Simulation summary

SiO₂ layer on Si₀.₅Ge₀.₅(001) strained to match silicon in-plane, Si dangling bond (backed by two Si and one Ge, a centre of the Pb family) with added F near the interface, z = 0.9 Å into Si₀.₅Ge₀.₅, with z = 0 at interface 1 / HISS (remark: one site in one model; one charge is only metastable; a lower structure may be missing; the passivant doesn't stay bonded at the defect; the defect moves or rebonds away from this site; its rebonding leaves an atom further out short of a bond; the same calculation in HSE06 missed its lab check) / transition level above valence band of Si0.5Ge0.5 (0/-1): 2.63 eV